First-principles data

We ran DD-PBE0 on HSE06 geometries on Si on N's site next to interstitial H in beta-Si3N4 (P63/m) (charge +1, spin 1/2, on the N site with 3 Si at a mean 1.74 Å, about Cs symmetry, nucleus: N with 3 Si at 1.68 to 1.73 Å, 3.12 Å from the atom with the most spin) (remark: this charge is never the stable one) and found that its isotropic part of the nitrogen-14 hyperfine tensor is 14.9 MHz, its axial part b of the ¹⁴N hyperfine interaction (A∥ = a_iso + 2b) is 2.14 MHz, its quadrupolar coupling constant CQ for nitrogen-14 is -2.01 MHz and its site spin magnetisation (Voronoi-cell integration) is 0.047 electrons.
When antisite Al on the N sublattice in wurtzite AlN (charge 0, spin 1, about C3v symmetry, nucleus: N with 4 Al at 1.85 to 1.90 Å, 3.1 Å from the atom with the most spin, mean of 3 alike) is calculated with PBEsol on HSE06 geometries, the isotropic part of the nitrogen-14 hyperfine tensor is 1.14 MHz, the axial part b of the ¹⁴N hyperfine interaction (A∥ = a_iso + 2b) is 0.43 MHz, the quadrupolar coupling constant CQ for nitrogen-14 is -0.80 MHz and the site spin magnetisation (Voronoi-cell integration) is 0.018 electrons.
When a Mn-on-Ga substitution in hexagonal GaN (charge +2, spin 1, about C3v symmetry, nucleus: N with 1 Mn at 1.81 Å and 3 Ga at 2.04 Å, 1.81 Å from the atom with the most spin, mean of 4 alike) is calculated with r2SCAN on HSE06 geometries (remark: in a test radical the isotropic part was over 25% off the all-electron value), the isotropic part of the nitrogen-14 hyperfine tensor is -1.39 MHz and the axial part b of the ¹⁴N hyperfine interaction (A∥ = a_iso + 2b) is -1.64 MHz.
We ran HSE06 on a Sb-on-Si substitution in Si₂N₂O (#36) (charge 0, spin 1/2, about C1 symmetry, nucleus: N with 2 Si at 1.71 to 1.72 Å and 1 Sb at 1.99 Å, 1.99 Å from the atom with the most spin) and found that its isotropic part of the nitrogen-14 hyperfine tensor is 19.3 MHz, its axial part b of the ¹⁴N hyperfine interaction (A∥ = a_iso + 2b) is 3.18 MHz, its quadrupolar coupling constant CQ for nitrogen-14 is -2.62 MHz, its asymmetry parameter of the electric-field-gradient (EFG) tensor is 0.61, its site spin magnetisation (Voronoi-cell integration) is 0.058 electrons and its Ns↑ − Ns↓ in the atom's PAW sphere is 0.007 electrons.